Calculated properties

ωB97M-V/SMD//B3LYP-D4 predicts that the fourth transition state in the aqueous cleavage of the Si-N bond of SiF3-NHSiH3 (a cluster model of silicon nitride) by NH3 (3 further explicit waters, etchant at 1 mol/L, associative path; at this point: Si-N breaks) has a Si-N WBO (bond to leaving group) of 0.05, an intrinsic atomic orbital partial charge on the central silicon atom of 2.00 e and an IAO partial charge of the leaving nitrogen atom of -1.02 e. vdW-DF2 predicts that W(NtBu)2(NMe2)2 adsorbed on Ru(0001), with a quarter layer of O in hcp hollows (2×2) (0.57 intact molecules per nm²) (remark: not checked against measurements) has an E_ad (negative values indicate attraction to the surface) of -1.28 eV. HSE06 on r2SCAN+rVV10 geometries gives polar o-ZrO2 with 6.25% of the cations replaced by Gd and 1.56% of the O sites left vacant as compensation ((001) epitaxial film, biaxial strain of +3%, alloy modelled by one Zr30Gd2O63 SQS, spatially uniform switching by oxygen transit through the metal planes, via Pbcm) (remark: 4f levels left out) a theoretical energy gap (at the transition state) of 4.2 eV. CCSD(T)//ωB97X-D3(BJ) predicts that the gas-phase dissociative ionization e⁻ + Ti(NH2)2 → Ti(NH2) + NH2⁺ + 2 e⁻ (remark: not checked against measurements) has a thermochemical onset at 0 K of 15.33 eV.